| Crystal | Symmetry | Case | Method | Result |
|---|---|---|---|---|
| orthorhombic Sn$_2$PbSiO$_8$ | #65 | - | HSE06 | calculated energy band gap 1.96 eV |
| Nb8AsP7 | Cmm2 | +1.6% biaxial strain in the (010) plane | r2SCAN | a-axis length 6.809 Å; lattice parameter b 6.637 Å; c lattice constant 11.66 Å; mass density 6.521 g/cm^3; nearest-neighbor distance averaged over all atoms 2.560 Å; shortest P–neighbor distance in the first coordination shell 2.549 Å |